crystal & symmetry & case & theory & remark & result \\
\hline
pyrite-type PtP2 & Pa-3 & P vacancy & HSE06 hybrid DFT & - & (+/0) charge transition level above the VBM 0.48 eV; donor ionization energy (+/0) 1.20 eV; acceptor ionization energy (0/-) 0.83 eV; (0/-) charge transition level below the CBM 0.86 eV; (-/2-) charge transition level above the VBM 1.06 eV; (-/2-) charge transition level below the CBM 0.63 eV \\
In0.3125Al0.5625Ga0.125N/GaN on GaN(0001) & - & - & HSE06 + spin-orbit coupling & this method failed a lab check: barrier for holes & VBM of In0.3125Al0.5625Ga0.125N relative to GaN -0.079 eV \\
CuLaS2 & P2_1/c & - & GW (G0W0@r²SCAN) & - & calculated minimum direct band gap 2.24 eV; calculated band gap with SOC 2.24 eV; calculated spin-orbit-corrected direct band-gap energy 2.24 eV \\
KHTeOF4 & P2_1 & - & r2SCAN meta-GGA & - & F rms displacement from equilibrium along a, ⟨u_a²⟩^(1/2), at 298 K 0.183 Å; b-axis RMS displacement of F at 298 K 0.212 Å; rms thermal displacement of F atoms parallel to c at 298 K 0.189 Å \\
V2SnSrO8 & C2/c & silicon incorporated on the vanadium sublattice, optimal growth conditions for forming the defect & r²SCAN with HSE06 band edges & - & E_f(q = 0, EF = E_VBM) 2.37 eV; E_f(q = -1, EF = E_VBM) 4.03 eV \\
BaCa(CO3)2 & P21/m & La on Ba's site, in the growth that favours it most & r²SCAN with HSE06 band edges & - & E_f(q = +1, EF = E_VBM) -2.51 eV; E_f(q = 0, EF = E_VBM) 2.60 eV; E_f(q = -1, EF = E_VBM) 6.99 eV; E_f(q = -2, EF = E_VBM) 12.98 eV; E_f(q = -3, EF = E_VBM) 19.37 eV \\
amorphous Sb–Se–S (16 at.% Sb, 17.6 at.% Se and 66.4 at.% S) & - & - & a learned potential & the network and its density may be an artifact of the potential & average coordination number 2.171 \\
NiRu2Pt8 & C2/m & - & r2SCAN meta-GGA & - & abs(CQ) for Ru 4.35 MHz; max. NQR freq. (Ru) 1.20 MHz \\